Calculated properties

* adsorbate-free Ta(110), surface Ta atom (bonded to 10 Ta, and to C and F of the adsorbate; 0.1 Å above the adsorbate-free surface's top heavy atom; one of 3 alike) beside reacted hexafluorobutadiene (split into 4 × F (on Ta) and C4F2 (on Ta)), adsorbed at a surface density of 0.81 × 10¹⁴ per cm²: r2SCAN ΔSCF on r2SCAN+rVV10 geometries (remark: its lab check passed, but had no case like this; other products may be lower) Ta 4f7/2 binding energy (referenced to the Fermi level, calibrated to one measured line) 22.30 eV, tantalum 4f7/2 core-electron binding energy shift (ΔCEBE) from the same level in the substrate 0.74 eV, initial-state component of the Ta 4f7/2 binding energy shift with respect to the substrate line 0.78 eV, final-state term of ΔE_B(Ta 4f7/2) relative to the substrate peak -0.04 eV